DFT results

DFT (r2SCAN) run on RbAc2CuTeSe3 (Cmcm) finished: calculated band gap = 1.13 eV
r²SCAN+rVV10 run on Ca3HgO4 (C2/m) finished: calculated band gap = 3.25 eV